| crystal | space group | case | method | remark | result |
|---|---|---|---|---|---|
| CrMo₂N₄Ta | P-3m1, trigonal | with the lattice vectors of Mo₂CrRuN₄ | BLYP | - | density of electronic states g(E) within roughly 0.2 eV on either side of the Fermi level 0.503 states/eV per atom |
| Mg₅Se₄Te | Immm, orthorhombic | - | MS2 | - | V/N 21.4 Å3/atom |
| FeIO₆Rb | P312, trigonal | at p = 5 GPa | PBEsol | - | V/N 14.4 Å3/atom |
| Cu₄GaMg₃ | I4/mmm, tetragonal | - | PET-OMat-S (machine-learned potential) | - | bulk modulus 78 GPa |
| AgCdS₄Sb | C2, monoclinic | I-4-ordered | r²SCAN | - | V/N 26.8 Å3/atom |
| C₁₄H₈Hg₂I₄S₆ | P-1, triclinic | under biaxial strain of +2.25% in the (001) plane | rVV10 | doubtful | hole effective mass m_h* harmonically averaged over directions 1.671 m₀ |
| Sn4Ta4TeSe3 | I4mm | +2% biaxial strain in the (001) plane | r2SCAN+D3(BJ) | - | lattice constant a 5.452 Å; lattice constant c 19.20 Å; mass per unit volume 9.094 g/cm³; ⟨d_NN⟩ 2.760 Å; d_min(Ta–first shell) 2.661 Å; maximum distance from Ta to its first-shell neighbors 3.271 Å |
| NiPt₂Si₃Zr₃ | Imm2, orthorhombic | - | SCAN | - | effective mass of electrons 1.00 m₀ |
| C₄Nb₃Ti₃ | P3m1, trigonal | - | PBEsol | - | formation enthalpy -0.62 eV per atom |
| Ag₄Co | Ibam, orthorhombic | -0.75% strain applied along the [100] axis | r²SCAN | - | V/N 16.5 Å3/atom |
| FeNi₂Ta | P4/mmm, tetragonal | - | PBEsol | - | v_L (polycrystal) 5.698 km/s; v_t (polycrystal) 3.104 km/s; Debye temperature (elastic) 452.3 K |
| CrAsSiO | Pmmn | spins parallel | PBEsol | doubtful | density of electronic states g(E) within roughly 0.4 eV on either side of the Fermi level 0.352 states/eV per atom |
| CrFeSi2 | Fm-3m | - | OFR2 | - | formation enthalpy -0.16 eV per atom |
| FeIrSc₄ | P4/mmm, tetragonal | - | PET-OMat-S (machine-learned potential) | - | lowest optical-branch frequency at the BZ center (negative for an imaginary mode) 52.55 cm^-1 |
| Cs2GeCl3Br | I4mm | - | WC | - | V/N 33.3 Å3/atom |
| Mo₂Si₁₀TaV₂ | I4/mmm, tetragonal | - | PBEsol | - | V/N 13.2 Å3/atom |
| CuO₆Pb₂W | Fm-3m, cubic | - | r²SCAN | - | formation enthalpy -1.57 eV per atom |
| Mn6B2Si | Immm | - | LAK | - | density of electronic states g(E) within roughly 0.4 eV on either side of the Fermi level 0.985 states/eV per atom |
| Au₂CaSn₇ | I4/mmm, tetragonal | +0.75% strain applied along the [001] axis | PBEsol | - | density of electronic states g(E) within roughly 0.2 eV on either side of the Fermi level 0.488 states/eV per atom; E_strain 0.099 meV/atom; stress along the uniaxial loading direction (positive for tension) 0.121 GPa |
| Dy₂Ge₂La₂O | I4/mmm, tetragonal | - | HSE06 | - | V/N 24.5 Å3/atom |
| TiTaMo4 | F-43m | - | LAK | doubtful: it includes the strain energy of another functional's geometry | formation enthalpy 0.01 eV per atom |
| InSn2Sb3 | Cm | on the lattice of AuSn2Sb3 | LDA | - | computed energy band gap 0.00 eV |
| BeSeTe₃Zn₃ | Amm2, orthorhombic | - | HSE06 | - | formation enthalpy -0.64 eV per atom |
| Ca3Au2AgIn3 | P-62m | - | SG4 | - | formation enthalpy -0.56 eV per atom |